DFT results

We ran PBEsol on neutral Mo on the Ti site (next to 11 Mo and 3 Ti) in orthorhombic Ti3Mo13 (#38) (titanium-rich, 32 atoms/cell) and found that its E_form is 0.45 eV.
When a neutral B interstitial in cubic Mn2Rh6B (#225) (supercell size: 36 atoms, reference: pure elements) is calculated with PBEsol, the E_form is -0.22 eV.
When neutral N at an interstitial site in monoclinic Pt2Cu3 (#6) (copper-rich, 30 atoms/cell) is calculated with r2SCAN+SOC (remark: doubtful: it includes the strain energy of another functional's geometry), the E_form is 2.44 eV.
We ran r2SCAN on a neutral Ga vacancy defect in orthorhombic InGaAsSb (#31) (supercell size: 32 atoms, reference: pure elements) and found that its E_form is 2.86 eV.
When neutral Co on the Ir site (next to 2 Co and 10 Ir) in tetragonal Ir8Co (#139) (iridium-rich, 27 atoms/cell) is calculated with MACE-MPA-0 (machine-learned potential), the E_form is 0.05 eV.
We ran HSE06 on a neutral P interstitial in trigonal K3NaP2O6F2 (#164) (supercell size: 42 atoms, reference: pure elements) and found that its E_form is 4.54 eV.
We ran r2SCAN on neutral As on the P site in rhombohedral Ga2Al3PAs4 (#160) (supercell size: 70 atoms, reference: pure elements) and found that its E_form is 0.08 eV.
When a neutral Fe interstitial in orthorhombic FeS2 (iron-rich, 24 atoms/cell) is calculated with SCAN (remark: doubtful: it includes the strain energy of another functional's geometry), the E_form is 3.02 eV.
We ran HSE06 on neutral Sb on the P site (site 1 of 3) in triclinic In4P3Sb (#1) (supercell size: 32 atoms, reference: pure elements) (remark: doubtful: it includes the strain energy of another functional's geometry) and found that its E_form is 0.23 eV.
When a neutral In-on-Ga antisite (next to 3 As and 1 P) in In3Ga2P2As3 (Cm) (30-atom cell, from the pure elements) is calculated with rMS-RPBEl (remark: doubtful: it includes the strain energy of another functional's geometry), the E_form is 0.38 eV.
We ran r2SCAN+D3(BJ) on a neutral Mo vacancy defect (site 1 of 3) in monoclinic WMo3S2Te6 (#6) (supercell size: 24 atoms, reference: pure elements) and found that its E_form is 2.41 eV.
We ran vdW-DF3-opt2 on neutral H at an interstitial site in tetragonal HfPd2Ag (#123) (supercell size: 32 atoms, reference: pure elements) (remark: doubtful: it includes the strain energy of another functional's geometry) and found that its E_form is 0.31 eV.